## K4Li3Be3(BF4)F12 (space group P3, No. 143)
r2SCAN, of the electrons alone, at long wavelengths results
birefringence: 0.004
refractive index: 1.335